First-principles data

[GGA-PBEsol] tetragonal Ni14 Ta1 Zn1 in P4/mmm, neutral Ta_Ni (site 2 of 5), periodic cell with 32 atoms (remark: doubtful): total magnetic moment per cell = 6.678 Bohr magnetons
[GGA-PBEsol] tetragonal Co3 Ta1 in I4/mmm, Mo_Ta, 20% Mo substitution: a-axis length = 3.591 angstrom, unit cell dimension c = 7.226 angstrom, mean dopant–neighbour distance over the 12 closest atoms = 2.518 angstrom, relative variation of the volume per atom = -0.997 %
[DD-RSH-CAM] orthorhombic arsenic selenide in Pnma: calculated VBM–CBM gap = 1.16 eV; vs observed: As2Se3 (amorphous): optical gap = 1.76 eV (298 K, Tauc gap)
[r²SCAN+D3(BJ)] cubic Li1 Rh1 Sb1 Sc1 in F-43m, neutral V_Sb, periodic cell with 64 atoms (remark: doubtful: the moment doesn't fit the electron count, so bands are partly filled on this k-mesh): total magnetic moment per cell = 3.25 Bohr magnetons, maximum atom-resolved spin moment = 0.129 Bohr magnetons
[TM] orthorhombic Au8 Ge1 In2 (001) in Immm, 5.9 Å thick (remark: doubtful): mean density of states in a window of roughly ±0.2 eV centred on EF = 0.340 states/eV per atom
[WC] rhombohedral As5 Ga1 In6 N2 in R3m, neutral Ga_i, vs. pure elements, 42 atoms/cell (remark: doubtful: it includes the strain energy of another functional's geometry): energy of formation = -0.08 eV
[vdW-DF-cx] cubic Ba1 Bi4 In1 in F-43m: ΔEf = -0.32 eV/atom
[GGA-PBEsol] Fe3 Ir1, film, in (100) orientation,, ~8 Å slab cut parallel to {0001} of the hexagonal parent structure, with Co occupying the outermost Fe sites (remark: doubtful): average nearest-neighbour interatomic distance = 2.441 angstrom, thickness d from the bottommost to the topmost atom = 5.959 angstrom, distance from a substituted site to the nearest host atom in the film = 2.431 angstrom